Calculations on the point defect V_{Zn} in monoclinic IGZO (InGaZnO₄) in P2/m (Ga/Zn row ordering, q = -2) with r²SCAN (remark: such values missed their lab check) yield a defect-induced change in the 1s binding energy of one oxygen atom 2.0 Å from the center of the defect (initial-state model, relative to the perfect crystal) of -1.39 eV, a mean initial-state O 1s binding energy shift of 3 atoms at 2.1 Å from the defect centre, relative to the pristine crystal of -1.44 eV and a defect-induced change in the 1s binding energy of one oxygen atom 2.6 Å from the center of the defect (initial-state model, relative to the perfect crystal) of -1.21 eV.
With transition-state theory on HSE06-D3(BJ)//r²SCAN+rVV10, we obtain for the reaction O-H* + HfCp2Me2 → O-Hf(C5H5)2Me* + CH4 (HfCp2Me2 = bis(cyclopentadienyl)dimethylhafnium) at a full inhibitor layer of butanethiol (bound by BuSH + OH* → C4H9S* + H2O; 3.3 per nm²) on amorphous HfO₂ film surface with an areal OH density of 6.7/nm² (cell footprint 1.19 nm², gas pressure set to 10 Pa) (remark: not checked against measurements; a spectator ligand has slipped on or left its metal; a surface atom is drawn up, over an unknown barrier; an unconfirmed saddle; one patch of a glass that a learned potential made; with estimated vibrations) a log10 of the rate constant from the adsorbed state in s⁻¹ at 250 °C of -11.2.